{"formula": "Ta3N5 in non-crystalline form", "case": "one H2 molecule, at rest in the lowest-energy site of one cell, centered 2.44 Å from the nearest atom of the pristine glass, shortest contact H–N 2.24 Å", "xc": "r2SCAN+rVV10", "remark": "a learned potential made the glass; for the intact gas, which may also react with the glass", "q_Bader(molecule) [e]": -0.02, "bond length of the molecule [angstrom]": 0.763, "greatest distance moved by any atom of the glass [angstrom]": 0.07, "strain energy stored in the glass [eV]": 0.03}
{"formula": "I* on Si-terminated IrSi(011), axes b < a < c, pre-covered by 8.9 I*/nm²", "case": "lateral cell area: 1.57 nm²", "xc": "optB88-vdW//rev-vdW-DF2", "remark": "the same calculation in rev-vdW-DF2 missed its lab check on clean surfaces; the layer rearranges into a higher form than its reference, and a lower one may exist", "adsorption energy ΔE_ads (exothermic negative) [eV]": -0.88, "shift in adsorption energy vs. the clean surface (positive if weaker) [eV]": 1.68}
{"formula": "low-cristobalite SiO2(101) (single-silanol coverage: 4.9 nm⁻²)", "case": "band of the torsion of OH bonded to Si (mixed with the bend of OH bonded to Zr; one mode per cell) at the reacting site before the step Zr-O-H* + Hf(NMe2)4 → Zr-O-Hf(NMe2)3* + HNMe2 (earlier: ZrCl4 binds at O-H and loses Cl as HCl, then H2O replaces the grafted group's Cl with OH, releasing HCl (three times)), A_cell = 1.6 nm²", "xc": "GGA-PBEsol", "remark": "not checked against measurements; rough, from few k-points", "in-plane infrared intensity I_x + I_y per cell [km/mol]": 39}
{"formula": "Sn(NMe2)4 adsorbed on hydroxylated monoclinic HfO2(001), with 7.6 bridging OH per nm²", "case": "coverage 0.95 per nm², reacted: SnC8H25N4 (with H from the surface, on Hf and O)", "xc": "rev-vdW-DF2//r2SCAN+rVV10", "remark": "not checked against measurements; other products may be lower", "ΔE_ads, reactive, from the gas phase (exothermic < 0) [eV]": -2.01}